Calculated properties

HSE06 ΔSCF on r²SCAN+rVV10 geometries run on dehydrated a-SiO₂ (strained, exposed Si sites, 1.4 free OH nm⁻²), C atom (in CH3; bonded to 3 H, and to Si of the surface) of reacted GaMe3 (split into C2H6Ga (on O) and CH3 (on Si)), coverage 0.69 per nm² (remark: its lab check passed, but had no case like this; one small patch, and a learned potential made the glass; the surface is metastable, as it has a lower form; other products may be lower) finished: core-level C 1s binding energy (from the vacuum level of the adsorbate-free surface, calibrated to one measured line) = 290.33 eV